With r²SCAN + SOC, we obtain for CaSiP₂ (space group C2/c) an Eg (r2SCAN+SOC) of 1.22 eV.

With r²SCAN + SOC, we obtain for Rb₂Tc₃Se₆ (rubidium technetium selenide) (space group C2/c) an Eg (r2SCAN+SOC) of 1.06 eV.

With r²SCAN + SOC, we obtain for AsOF (space group P2₁) an Eg (r2SCAN+SOC) of 4.53 eV.

With r²SCAN + SOC, we obtain for Th₂H₂Se₃ (space group Immm) an Eg (r2SCAN+SOC) of 1.06 eV.

Calculations on Cs₂In₂Te₆O₁₆ (space group P1̄) with r²SCAN + SOC yield an Eg (r2SCAN+SOC) of 3.53 eV.

Calculations on C₁₃H₁₆N₄O₂ (space group P2₁2₁2) with r²SCAN + SOC yield an Eg (r2SCAN+SOC) of 3.91 eV.

Calculations on ZrTl₂SeS₂ (space group P2₁/m) with r²SCAN + SOC yield an Eg (r2SCAN+SOC) of 0.82 eV.

With r²SCAN + SOC, we obtain for La4AsP2N (space group Cmcm) an Eg (r2SCAN+SOC) of 0.27 eV.

Calculations on CaGa₄O₇ (calcium gallium oxide) (space group C2/c) with r²SCAN + SOC yield an Eg (r2SCAN+SOC) of 3.33 eV.

Calculations on KNa2Ag3P2 (space group R-3m) with r²SCAN + SOC yield an Eg (r2SCAN+SOC) of 0.86 eV.

Calculations on RbBeScSe₃ (rubidium beryllium scandium selenide) (space group Cmcm) with r²SCAN + SOC yield an Eg (r2SCAN+SOC) of 1.86 eV.

Calculations on SrBi₂O₆Te (space group R3) with r²SCAN + SOC yield an Eg (r2SCAN+SOC) of 2.43 eV.

With r²SCAN + SOC, we obtain for C₉H₁₄N₂O₂ (space group P1̄) an Eg (r2SCAN+SOC) of 4.69 eV.

With r²SCAN + SOC, we obtain for AuCu₂PSe₄ (space group I4̄2m) an Eg (r2SCAN+SOC) of 0.06 eV.

Calculations on Rb3N2F9 (space group P321) with r²SCAN + SOC yield an Eg (r2SCAN+SOC) of 4.63 eV.

Calculations on C23H16O (space group P-1) with r²SCAN + SOC yield an Eg (r2SCAN+SOC) of 2.53 eV.